First-principles data

## amorphous SiO2 with 4.1 OH per nm², reaction O-H* + CoCp2 → O-Co(C5H5)* + CpH (CoCp2 = bis(cyclopentadienyl)cobalt) at a full inhibitor layer of (dimethylamino)trimethylsilane (bound by SiMe3(NMe2) + H* → SiC3H9* + C2H7N; 2.8 per nm²), 1.45 nm² cell, gas at 10 Pa
transition-state theory on rev-vdW-DF2//r2SCAN+rVV10 results
remark: not checked against measurements; a higher saddle may lie on the way; a spectator ligand has slipped on or left its metal; from a constrained structure, not a true saddle; one patch of a glass that a learned potential made; the slab has a lower form; with estimated vibrations
common logarithm of the net per-site reaction rate in s⁻¹ at 150 °C, competition from other reactions ignored: -32.7
common logarithm of the net per-site reaction rate in s⁻¹ at 250 °C, competition from other reactions ignored: -26.5
common logarithm of the net per-site reaction rate in s⁻¹ at 350 °C, competition from other reactions ignored: -22.3